{"formula": "gaseous ZrH(vinyl)3⁺", "case": "doublet, rearranged, cation of: hydridotrivinylzirconium", "xc": "ωB97X-D3(BJ)", "net atomic charge of zirconium in the Hirshfeld scheme [e]": 0.71, "spin population (Hirshfeld) of the zirconium atom": 0.35}